First-principles data

diamond cubic Si [Fd-3m], In on Si's site next to interstitial C, net spin 1 μB at charge 0 and 0 μB at charge -1 by r2SCAN (remark: such barriers missed their lab check, and real ones can be far lower) => E_b,n (classical, CC diagram, q = 0 before capture) 0.20 eV, Marcus electron-capture barrier, q = 0 0.19 eV, Marcus barrier for hole capture in charge state -1 0.41 eV
4H-SiC, pair made of a vacant C site and a vanadium atom occupying a Si lattice site, on the C h site and the Si h site, net spin polarization 1 μB in the 0 charge state and 0 μB in the -1 charge state by DD-r2SCAN (remark: the spin is unsure; a lower electronic state was found; the carrier changes its orbital on the way; such barriers missed their lab check, and real ones can be far lower) => E_b,n (classical, CC diagram, q = 0 before capture) 0.29 eV, Marcus electron-capture barrier, q = 0 0.37 eV, Marcus barrier for hole capture in charge state -1 0.61 eV
beta-Ga2O3 [C2/m], Al on Ga's site next to a vacancy of O, on the O site with 3 Ga neighbours at a mean 1.91 Å and the Ga site with 6 O neighbours at a mean 2.00 Å, net spin 0 μB at charge +2 and 1 μB at charge +1, in a metastable form at charge +2 by DD-r2SCAN (remark: one charge is never the lowest (negative U); the pair isn't bound at some charges; one vibration describes it poorly; from an extrapolated curve; such barriers missed their lab check, and real ones can be far lower) => E_b,n (classical, CC diagram, q = +2 before capture) 0.07 eV, Marcus electron-capture barrier, q = +2 0.03 eV
monoclinic HfO2 [P21/c], La on Hf's site next to Zr on Hf's site, net spin 1 μB at charge 0 and 0 μB at charge -1 by DD-r2SCAN (remark: the host also self-traps holes; from an extrapolated curve; such barriers missed their lab check, and real ones can be far lower) => classical thermal barrier for hole capture from the 1D configuration-coordinate model, starting charge state -1 0.00 eV, Marcus barrier for hole capture in charge state -1 0.01 eV
HfZrO4 [Pc], Si atom occupying a Hf lattice site (SiHf), net spin moment: 0 μB for charge 0, 1 μB for charge -1, metastable defect configuration for charge -1 by r2SCAN (remark: it has rearranged away from the named sites; from an extrapolated curve; such barriers missed their lab check, and real ones can be far lower) => E_b,n (classical, CC diagram, q = 0 before capture) 0.21 eV, Marcus electron-capture barrier, q = 0 0.22 eV
anatase TiO2 [I4_1/amd], Cu atom occupying a Ti lattice site (CuTi), μ_tot(q = +2) = 5 μB, μ_tot(q = +1) = 4 μB by r2SCAN (remark: the same atoms are lower as another defect; from an extrapolated curve; such barriers missed their lab check, and real ones can be far lower) => E_b,n (classical, CC diagram, q = +2 before capture) 1.01 eV, Marcus electron-capture barrier, q = +2 0.99 eV